| Formula | Space group | Case | Method | Remark | Result | measured |
|---|---|---|---|---|---|---|
| tetragonal LaAuSi | I41md | in the LaNiSi lattice | DFT-PBE | - | calculated bandgap energy 0.00 eV | - |
| orthorhombic ZrP2S6 | Fdd2 | ε_biax = -1.2% in the (100) plane | HSE06@PBE | - | calculated bandgap energy 3.23 eV | - |
| monoclinic Ge3Si3N8 | Pm | uniaxial strain ∥ [001]: +2%, transverse dimensions constant | DFT-PBE | - | nearest-neighbor distance averaged over all atoms 1.791 Å; shortest N–neighbor distance in the first coordination shell 1.758 Å; longest center-to-vertex distance in the N coordination polyhedron 1.887 Å | - |
| trigonal MgZnO2 | P3m1 | ε_biax = +0.5% in the (0001) plane | LDA+U | - | atomic volume 11.5 A^3/atom | - |
| monoclinic Zr2Mo5CrN8 | P2/m | - | vdW-DF2 | - | atomic volume 11.2 A^3/atom | - |
| Mn6IrPd | P-6m2 | -0.8% uniaxial strain along [0001] | DFT-PBE | - | density of states within about 0.2 eV of the Fermi energy 0.757 states/eV per atom; E_strained − E_unstrained 1.035 meV atom⁻¹; uniaxial stress σ (positive in tension) -3.679 GPa | - |
| BiSb3Se6 | - | free-standing 2D crystal | DFT (LDA) | - | conduction band minimum below the vacuum level 5.17 eV | - |
| YSc3InN5 | Cm | - | DFT (r2SCAN) | - | calculated smallest direct gap 1.661 eV | - |
| hexagonal LuGaO3 | P63/mmc | in the LuAlO3 lattice | SCAN | - | directional harmonic mean hole mass ⟨1/mh*⟩⁻¹ 1.188 m_e | - |
| Ti6InAlC2 | P4/mmm | - | DFT (r2SCAN) | - | atomic volume 14.8 A^3/atom | - |
| monoclinic Ga3AlN4 | Cm | +1.5% [001] uniaxial strain | HSE06@PBE | - | calculated bandgap energy 3.64 eV | Al0.25Ga0.75N (alloy): optical gap = 4.2 eV (film, nanostructure, 10 K, approximate absorption edge, waveguide layer in GaN quantum dot heterostructure, photoluminescence excitation) |
| trigonal InAlN2 | P3m1 | at 4.5 GPa | DFT-PBE | - | relative volume change -2.753 % | - |
| Li3TaSe2Te2 | Cmm2 | - | DFT-PBEsol | - | calculated smallest direct gap 2.304 eV | - |
| monoclinic InAl3S6 | Cm | - | DFT (r2SCAN) | - | calculated smallest direct gap 1.848 eV | - |
| hexagonal SrW6O18 | P6/mmm | - | PET-MAD-S 1.6 (machine-learned potential) | without LO-TO splitting | ω_max(Γ) 928 cm⁻¹ | - |
| orthorhombic Hf2WVO8 | Cmmm | ε_biax = +1% in the (100) plane | DFT (r2SCAN) | - | atomic volume 12.1 A^3/atom | - |
| monoclinic TiMo3N4 | P2/m | - | BLYP | - | density of states within about 0.2 eV of the Fermi energy 0.489 states/eV per atom | - |
| LiNbSe3 | C2/m | - | MS2 | doubtful: it includes the strain energy of another functional's geometry | formation energy per atom -0.82 eV per atom | - |
| In2PAs | Cm | +2% uniaxial strain along [100] | DFT-PBE | - | cell length a 22.76 Å; lattice parameter b 4.268 Å; cell parameter along the c axis 7.450 Å; theoretical density 4.927 g/cc; nearest-neighbor distance averaged over all atoms 2.621 Å; shortest P–neighbor distance in the first coordination shell 2.590 Å | - |
| orthorhombic Hf2ZrRuN4 | Pmmm | in the Hf2TiRuN4 lattice | DFT-PBE | - | nearest-neighbor distance averaged over all atoms 2.187 Å; mean bond length between the Zr site and its 6 nearest neighbours 2.234 Å | - |
| rhombohedral Ge2O3H2 | R-3 | +2.25% [11-20]/[1-100] shear strain | DFT (LDA) | - | calculated smallest direct gap 4.627 eV | - |
| monoclinic Se | C2/m | - | hybrid DFT (HSE06) | - | calculated bandgap energy 0.00 eV | Se (hexagonal (grey, metallic), P3121): band gap = 1.79 eV (300 K) |
| orthorhombic Cs2S3 | Cmc21 | - | DFT-PBEsol | - | effective mass of electrons 0.65 m_e | - |
| Ag4PdNiSn2 | Pm | +1% biaxial strain in the (001) plane | DFT-PBEsol | - | atomic volume 16.8 A^3/atom | - |